SrYGa4 (space group I-4m2), Sc-on-Sr substitution, 1 in 5
functional: DFT (r2SCAN)
electronic density of states near the Fermi level (within about 0.4 eV): 0.471 states/eV per atom

CaRhCoP2 (space group I-4m2), neutral Rh antisite on the Co site, 25-atom cell
functional: DFT (r2SCAN)
electronic density of states near the Fermi level (within about 0.4 eV): 0.424 states/eV per atom
spin polarization near EF: 18.45 %
net magnetic moment of the simulation cell (spin only): 5.273 Bohr magnetons
maximum site-projected spin moment: 1.131 Bohr magnetons

La2PdSi3 (space group Fmmm), Ba-on-La substitution (next to 4 Pd and 8 Si), 1 in 8
functional: DFT-PBEsol
electronic density of states near the Fermi level (within about 0.4 eV): 0.452 states/eV per atom

ZnVAlO4 (space group Imma), neutral vanadium antisite on the Zn site, 28-atom cell
functional: DFT (r2SCAN)
electronic density of states near the Fermi level (within about 0.4 eV): 0.191 states/eV per atom
spin polarization near EF: 100 %
net magnetic moment of the simulation cell (spin only): 11 Bohr magnetons
maximum site-projected spin moment: 1.836 Bohr magnetons

Ti5Ta3N4 (space group P4mm)
functional: r2SCAN+SOC
electronic density of states near the Fermi level (within about 0.4 eV): 0.635 states/eV per atom

MgCo6Zn6 (space group C2/m), Au-on-Co substitution (site 1 of 2), 1 in 12
functional: hybrid DFT (HSE06)
electronic density of states near the Fermi level (within about 0.4 eV): 0.233 states/eV per atom
spin polarization near EF: 20.00 %
net magnetic moment of the simulation cell (spin only): 18.95 Bohr magnetons
maximum site-projected spin moment: 1.916 Bohr magnetons

Pd2Ni (space group I4/mmm), neutral Pd vacancy, 27-atom cell
functional: r2SCAN+rVV10
remark: doubtful: the cells may be in different spin or electronic states, so their differences needn't come from the stated change
electronic density of states near the Fermi level (within about 0.4 eV): 0.832 states/eV per atom
spin polarization near EF: -55.55 %
maximum site-projected spin moment: 1.169 Bohr magnetons

Ti4Ir4Si3Ge (space group Pm)
functional: r2SCAN+D3(BJ)
electronic density of states near the Fermi level (within about 0.4 eV): 0.618 states/eV per atom

La3Pt4Ge2Si2 (space group Immm), neutral Pt vacancy (4-fold site), 33-atom cell
functional: DFT (r2SCAN)
electronic density of states near the Fermi level (within about 0.4 eV): 0.574 states/eV per atom

Ta2Si (space group I4/mcm), In-on-Si substitution, 1 in 8
functional: AM05
electronic density of states near the Fermi level (within about 0.4 eV): 0.603 states/eV per atom

B2 IrAl (space group Pm-3m)
functional: BLYP
electronic density of states near the Fermi level (within about 0.4 eV): 0.370 states/eV per atom

L11 PtCu (space group R-3m), Ti-on-Pt substitution, 1 in 16
functional: N12
electronic density of states near the Fermi level (within about 0.4 eV): 0.507 states/eV per atom

ScNi6Si6 (space group P6/mmm)
functional: LDA (VWN)
electronic density of states near the Fermi level (within about 0.4 eV): 0.502 states/eV per atom

Fe5Al8 (space group I-43m)
functional: r2SCAN+rVV10
electronic density of states near the Fermi level (within about 0.4 eV): 0.354 states/eV per atom
spin polarization near EF: -32.87 %
maximum site-projected spin moment: 2.190 Bohr magnetons

rock-salt HfN (space group Fm-3m), As substituting for N, 1 in 27
functional: r2SCAN+SOC
electronic density of states near the Fermi level (within about 0.4 eV): 0.288 states/eV per atom

AgRh5Se8 (space group I-4m2), neutral Rh vacancy (4-fold site), 28-atom cell
functional: DFT-PBEsol
electronic density of states near the Fermi level (within about 0.4 eV): 0.548 states/eV per atom